Simulation summary

1. lone lithium atom on a free-standing one-layer 1H-WSe2 membrane with a top-side Se vacancy dimer: rev-vdW-DF2 on r2SCAN+rVV10 geometries (remark: the same calculation in r2SCAN+rVV10 missed its lab check) binding energy at the most stable site, relative to the free atom (positive = bound) 2.24 eV, saddle-point energy for permeation relative to the free atom 1.55 eV, lowest-energy-site energy with respect to an adatom on the pristine monolayer -1.21 eV, transition-state energy for passing through the sheet, relative to an adatom on the pristine sheet 2.58 eV
2. cubic Cu (space group Fm-3m, No. 225), Ti-Cl complex formed by replacing two Cu atoms with one Ti and one Cl, 108-site supercell, 4.00 Å apart, on lattice sites 3.57 Å apart, sharing no host neighbours: r²SCAN (remark: this method missed its lab check on indium's pairs in Cu and Ag) pair binding energy (positive when binding is favorable) -0.160 eV
3. one Zn atom on defect-free freestanding single-layer GaS: rev-vdW-DF2 on r2SCAN+rVV10 geometries (remark: the same calculation in r2SCAN+rVV10 missed its lab check) binding energy at the most stable site, relative to the free atom (positive = bound) 0.11 eV, saddle-point energy for permeation relative to the free atom 2.16 eV
4. Nb adatom on free-standing h-BN monolayer containing a four-atom nanopore (one N and its three nearest neighbours) with one H attached to each of its 6 rim atoms: r2SCAN+rVV10 (remark: this method missed its lab check; a lower state that displaces an atom of the sheet isn't counted) binding energy at the most stable site, relative to the free atom (positive = bound) 0.96 eV, energy change on moving one Nb atom from the bulk to its most stable site 5.80 eV, lowest-energy-site energy with respect to an adatom on the pristine monolayer -0.04 eV
5. cubic Al (space group Fm-3m, No. 225), substitutional-interstitial Ti-H pair (Ti on the Al site), 108-atom host supercell: r²SCAN (remark: not checked against measurements) binding energy Eb in the most energetically favorable arrangement identified (positive values indicate attraction) 0.328 eV
6. one Mo atom on a free-standing 1H-WS2 monolayer with a top-bottom S vacancy pair at the closest possible separation: HSE06+rVV10 on r2SCAN+rVV10 geometries (remark: the same calculation in r2SCAN+rVV10 missed its lab check) binding energy at the most stable site, relative to the free atom (positive = bound) 3.49 eV, saddle-point energy for permeation relative to the free atom -0.05 eV, lowest-energy-site energy with respect to an adatom on the pristine monolayer -2.69 eV, transition-state energy for passing through the sheet, relative to an adatom on the pristine sheet 0.74 eV
7. Sb adatom on freestanding h-BN monolayer with a one-ring, six-atom pore, 6 rim atoms each bonded to one H: RPBE on r2SCAN+rVV10 geometries (remark: the same calculation in r2SCAN+rVV10 missed its lab check; a lower state that displaces an atom of the sheet isn't counted) binding energy at the most stable site, relative to the free atom (positive = bound) -0.11 eV, lowest-energy-site energy with respect to an adatom on the pristine monolayer 0.00 eV
8. one Li atom on defect-free freestanding single-layer GaSe: r2SCAN+rVV10 (remark: this method missed its lab check; may not be converged) binding energy at the most stable site, relative to the free atom (positive = bound) 0.99 eV, saddle-point energy for permeation relative to the free atom -0.03 eV, energy change on moving one Li atom from the bulk to its most stable site 0.63 eV, energy relative to bulk Li at the transition state for passing through 1.59 eV